First-principles data

Calculations on the (100) surface of HfZrN (space group Cmmm) (film thickness 7.5 Å) with PBEsol yield a work function of 3.57 eV.
Calculations on Hf_Zr× (next to 5 Hf, 1 Sn and 6 Zr) in Hf₃Zr₄Sn (space group Pmm2) (pure-element reservoirs, 32-atom supercell) with PET-MAD-S 1.6 (machine-learned potential) yield a formation energy of -0.02 eV.
With PBEsol, we obtain for the (0001) surface of beta-silicon nitride (film thickness 7.3 Å) an electron affinity of 4.04 eV. Experiment gives Si3N4 (amorphous) an electron affinity of 2.1 eV.
With PBEsol, we obtain for the (101) surface of ThCr2Si2-type SrCo2P2 (space group I4/mmm) (10.6 Å film) a mean distance to the nearest neighbour of 2.338 Å, a distance between the film's outermost nuclei of 9.615 Å and a shortest distance between two atoms of 2.099 Å.
With PBE, we obtain for the (112̄0) surface of PdPtSbSn (space group P3m1) (film thickness 4.1 Å) (remark: doubtful: it includes the strain energy of another functional's geometry) a surface energy of 0.58 J/m2.
With revPBE+D3(BJ), we obtain for a neutral C interstitial in Au (space group I4/mmm) (under +1.6% of biaxial strain in the (001) plane, 27-atom cell) a density of states within about 0.4 eV of the Fermi level of 0.320 states/eV per atom.
With optB88-vdW, we obtain for As_Se (site 1 of 2) in Cd₃S₂Se (space group P3m1) (1/6 substitution) (remark: doubtful: it includes the strain energy of another functional's geometry) a substitution energy of 1.95 eV.
With PET-OMAD-S (machine-learned potential), we obtain for V_S× (next to 1 Mg, 1 Si and 2 Zn) in Mg₂Zn₂SiGeS₈ (space group C2/m) (pure-element reservoirs, 28-atom supercell) a formation energy of 1.28 eV.
Calculations on KNa₂Nb₃O₉ (space group P3m1) with PBE yield an energy of mixing from KNbO3 and NaNbO3 in the R3m structure of 2.446 meV/atom.
With SevenNet-l3i5 (machine-learned potential), we obtain for In₂Ga₄As₅P (space group Cm) a formation energy of -0.31 eV/atom.
With PBE, we obtain for a neutral Cu vacancy in Pt2CuAl (space group P4/mmm) (32-atom cell, from the pure elements) a formation energy of 1.18 eV.
Calculations on ordered InP₀.₈As₀.₂ (space group R3m) with SevenNet-l3i5 (machine-learned potential) yield a formation energy of -0.22 eV/atom.
With PBE, we obtain for the (11-20) surface of NaBiS2 (space group R-3m) (8.1 Å film) an electron affinity of 2.97 eV.
Calculations on Y₂Sc₄AlInN₈ (space group P1̄) with PBE yield a mean distance from Al to its 6 nearest neighbours of 2.231 Å.
Calculations on the (100) surface of La2Si3N4O3 (space group P-421m) (3.9 Å film) with PBEsol yield an electron affinity of 1.87 eV.
With rev-vdW-DF2, we obtain for an isolated sheet of GST124 (space group R3m) (thickness 1 layer) (remark: doubtful) an ionization potential of 5.20 eV.
Calculations on Si_Ge in CaGaGe (space group P6₃/mmc) (1/12 substitution) with PBEsol yield a lattice constant a of 4.216 Å, a lattice constant c of 16.85 Å, a mean distance from the doped site to its 3 nearest neighbours of 2.499 Å and a change in volume per atom of -0.332 %.
Calculations on the (001) surface of RuNiSi₂ (space group P2₁) (film thickness 4.6 Å) with PBEsol yield a mean distance to the nearest neighbour of 2.352 Å, a distance between the film's outermost nuclei of 2.951 Å and a shortest distance between two atoms of 2.313 Å.
Calculations on the (010) surface of ordered Hf₀.₅Zr₀.₅O₂ (space group P2₁/m) (film thickness 7.2 Å) with PBE0@PBE yield an ionization potential of 7.56 eV.
Calculations on Bi₄Sb₄Te₅Se₇ (space group P2/m) with PBE+D3(BJ) yield a density of 7.117 g/cm³, a mean distance to the nearest neighbour of 2.953 Å, a lattice constant a of 7.250 Å, a lattice constant b of 4.190 Å, a lattice constant c of 19.46 Å and a β of the conventional cell of 97.23 °.
Calculations on an isolated sheet of 2H-cadmium iodide (2 layers thick) with PBE+D3(BJ) yield an ionization potential of 6.25 eV.
Calculations on NbRu₂Ti (space group Fm3̄m) with PBEsol yield a formation energy of -0.46 eV/atom.
With PBEsol, we obtain for Pb₂MoWO₈ (space group I4̄) a hole mass (harmonic mean over directions) of 1.349 m_e and an energy of mixing from PbWO4 and PbMoO4 in the I41/a structure of 0.266 meV/atom.
Calculations on LaYAl₂O₆ (space group R32) with PBEsol yield a mean electronic relative permittivity of 4.498, a long-wavelength refractive index (mean over directions) of 2.121 and a birefringence (extraordinary less ordinary index) of -0.038.